| Crystal | Symmetry | Method | Remark | Result |
|---|---|---|---|---|
| RbPdPu₂S₄ | Cmcm | DFT-r2SCAN | - | volume magnetization μ_0M 0.53 T; spin polarization P at the Fermi energy 83 % |
| Tl₂AuTaS₄ | Fddd | r2SCAN+rVV10 | - | theoretical energy gap 1.85 eV |
| BaPd₂Ga₅ | Immm | DFT-r2SCAN | - | incompressibility 68 GPa |
| Sc₈C₃NSe₃ | R3̄m | DFT-r2SCAN | - | Drude plasma energy ħΩ_p 2.43 eV; root-mean-square Fermi velocity 3.39 ×10⁵ m/s; ρ_0λ product 31.1 ×10⁻¹⁶ Ω m²; smallest principal plasma frequency 1.70 eV; largest principal plasma frequency 2.72 eV; ρλ along the most favorable axis 25.0 ×10⁻¹⁶ Ω m² |
| Bi₂Se₃ | R3̄c | r2SCAN+rVV10 | - | average partial charge on bismuth by Bader partitioning 1.20 e; average partial charge on selenium by Bader partitioning -0.80 e |
| Mg₂Au₈Al | Immm | DFT-r2SCAN | - | elastic constant C44 25.4 GPa; elastic constant C55 30.4 GPa; elastic constant C66 37.2 GPa |
| La2Ni4GaAs3 | P-4m2 | DFT-r2SCAN | metallic, and in good metals electrons carry most of the heat | Pugh ratio (K/G) 2.10; longitudinal elastic wave velocity (v_l) 5.04 km/s; transverse speed of sound 2.72 km/s; average sound speed v_avg 3.04 km/s; Debye temperature (Θ_D) 352 K; minimal lattice thermal conductivity (k_min) 0.89 W/m·K |
| La₂ScAu₃Al₄ | P4̄m2 | DFT-r2SCAN | - | lanthanum 5d occupation number per atom 2.2; occupied La 5d band centre relative to E_F -2.02 eV; lanthanum 4f occupation number per atom 0.1; occupied La 4f band centre relative to E_F -1.54 eV; scandium 3d occupation number per atom 1.8; occupied Sc 3d band centre relative to E_F -1.41 eV |